First-principles data

Q: What does harmonic transition-state theory on rev-vdW-DF2 give for c-[CCH(O)CH2CH2CCHCH2CH]* → CCHCH2CHCCH2CH2CHO* on Ir(111) (remark: this method missed its lab check on barriers)?
A: The log10 of the forward rate constant in s⁻¹ (200 °C) is 4.5, the log10 of the forward rate constant in s⁻¹ (300 °C) is 6.2, the log10 of the forward rate constant in s⁻¹ (400 °C) is 7.3 and the log10 of the backward rate constant in s⁻¹ (300 °C) is 4.9.

Q: What does DFT-r2SCAN give for wurtzite GaN with Sc on 16.7% of the cation sites, with the dopants filling adjacent basal planes in turn (stress-free, Ga40Sc8N48 cell, uniform polarization reversal through the layered hexagonal structure) (remark: not checked against measurements)?
A: The switching barrier is 370.7 meV per formula unit and the energy of the reversed state relative to the start, with the dopants left in place is 0.1 meV per formula unit.

Q: What does DFT-r2SCAN give for wurtzite GaN with 4.17% B on the cation sublattice (fully relaxed, single Ga46B2N48 SQS) (remark: not checked against measurements)?
A: The electromechanical coupling kt² is 1.2 %.

Q: What does DFT-r2SCAN give for an O atom (neighbours Ga at 1.83 Å (which has 3 O), Ga at 1.87 Å (4 O), Zn at 1.89 Å (4 O); 3.31 Å from the defect) at an O vacancy (charge +1; the missing O was bonded to 3 Ga and 1 Zn; nearest metals Ga at 1.6 Å, Zn at 2.2 Å, Ga at 2.5 Å, Ga at 2.5 Å and Ga at 3.2 Å) in amorphous gallium zinc oxide with an atomic Ga:Zn ratio of 5:1 (remark: not checked against measurements; a learned potential made the glass; this form is never the stable one in HSE06)?
A: The isotropic ¹⁷O hyperfine coupling is -50.2 MHz, the principal ¹⁷O hyperfine value (smallest in size) is -38.8 MHz, the principal ¹⁷O hyperfine value (middle in size) is -38.9 MHz and the principal ¹⁷O hyperfine value (largest in size) is -72.7 MHz.

Q: What does DFT-r2SCAN give for germanium on the phosphorus site in gallium(III) phosphide (lowest-energy configuration for each charge state) (remark: not checked against measurements)?
A: The transition level above valence band (0/-1) is 0.11 eV, the pressure coefficient of the transition level's height above the valence band (0/-1) is -2 meV/GPa and the pressure coefficient of the transition level's depth below the conduction band (0/-1) is -17 meV/GPa.
Measurements on GaP (F-43m) find a defect level above the valence band of 0.265 eV (for Ge, acceptor).

Task: estimate the optB88-vdW//r²SCAN+rVV10 result for tetrakis(dimethylamido)molybdenum adsorbed on bare (110) face of tungsten (1.13 nm² periodic slab model) (remark: not checked against measurements; a lower, reacted state exists; the adsorbed molecule has a nearly broken bond).
Answer: molecular adsorption energy (negative if bound) -4.21 eV

Q: What does r²SCAN+rVV10 give for the reaction Hacac → C5H7O2* + H* (by C-H scission; Hacac = acetylacetone (enol)) on bare Mo(110) (1.12 nm² cell)?
A: The Bader charge of the reacting Mo atom at the transition state is 0.27 e, the Bader charge of the reacting C atom at the transition state is -0.12 e and the Bader charge of the reacting H atom at the transition state is -0.18 e.

Q: What does DFT-r2SCAN give for an In atom (bonded to 6 O; 2.60 Å from the defect) at interstitial H (charge -1; as a hydroxyl; nearest metals In at 2.5 Å, In at 2.6 Å, In at 2.6 Å, In at 2.7 Å and Zn at 3.4 Å) in amorphous In-Ga-Zn-O (In:Ga:Zn = 5:1:3) (remark: such values missed their lab check, which had only other elements; a learned potential made the glass; it may ionize in a larger cell; metals trap two of the electrons, and in HSE06 such forms are almost never as stable as charge +1; includes a lasting rearrangement of the glass)?
A: The quadrupole coupling C_Q of ¹¹⁵In is -170 MHz and the field-gradient asymmetry η is 0.11.

Q: What does r²SCAN+rVV10 give for an I atom (bonded to Si, and to Ga of the surface) of intact adsorbed SiH2I2 on bare amorphous InGaZnO4 (coverage 0.86 per nm²) (remark: one small patch, and a learned potential made the glass; at best metastable, as a reacted form is lower)?
A: The bond length I-Si is 2.68 Å, the bond length I-Ga (to the surface) is 2.87 Å and the height above the adsorbate-free surface's top heavy atom is -0.3 Å.

Q: What does HSE06 ΔSCF on r²SCAN geometries give for a tin-site vacancy paired with interstitial hydrogen in rutile stannic oxide [#136] (charge -3, atom: Sn with 6 O at 1.95 to 2.16 Å, 3.1 Å from the defect) (remark: such values missed their lab check, which had only other elements)?
A: The core-level Sn 3d binding-energy shift (relative to the perfect crystal) is -1.66 eV.

Task: estimate the B2GP-PLYP-D3(BJ)//ωB97X-D3(BJ) result for the gas-phase dissociative ionization e⁻ + Ir(C5Me5)(C2H4) → Ir(C2H4) + C5Me5⁺ + 2 e⁻ (remark: not checked against measurements).
Answer: thermochemical threshold energy at 0 K 11.11 eV

Q: What does LAK + Boltzmann transport with a constant mean free path give for Hf5Sn3 [#193] (cell and coordinates from the r²SCAN meta-GGA) (remark: the same calculation in r2SCAN missed its lab check)?
A: The ordinary weak-field Hall coefficient at 295 K (negative if electron-like) (field along a) is -2.29 ×10⁻¹⁰ m³/C, the ordinary weak-field Hall coefficient at 295 K (negative if electron-like) (field along c) is 4.35 ×10⁻¹⁰ m³/C and the ordinary weak-field Hall coefficient at 295 K (negative if electron-like) (averaged over directions) is -0.076 ×10⁻¹⁰ m³/C.